Simulation summary

optB86b-vdW predicts that a 2D sheet of 2H-WTe₂ (layer count 1) has an electron affinity of 3.73 eV.